First-principles data

We ran HSE on an Y_{Hf}-Liᵢ pair in monoclinic hafnium(IV) oxide (charge +1, spin 1/2, about C1 symmetry, nucleus: O with 3 Hf at 2.03 to 2.18 Å, 2.75 Å from the atom with the most spin) (remark: a lower, rearranged state exists) and found that its ¹⁷O isotropic hyperfine coupling constant is -9.10 MHz, its ¹⁷O anisotropic hfi parameter (A∥ − a)/2 is -8.51 MHz, its site spin magnetisation (Voronoi-cell integration) is 0.047 electrons, its site-projected net spin of s character (PAW sphere) is 0.001 electrons and its atomic p spin population ρ_p (PAW sphere) is 0.044 electrons.
We ran r2SCAN on HSE06 geometries on a Ge_{Al}-Mg_{Al} pair in corundum (aluminum(III) oxide) (charge +1, spin 1/2, about C1 symmetry, nucleus: O with 4 Al at 1.86 to 1.97 Å, 2.45 Å from the atom with the most spin) (remark: HSE06, which gave the structure, may spread the hole too far; in a test radical the isotropic part was over 25% off the all-electron value) and found that its ¹⁷O isotropic hyperfine coupling constant is -12.4 MHz and its ¹⁷O anisotropic hfi parameter (A∥ − a)/2 is -14.9 MHz.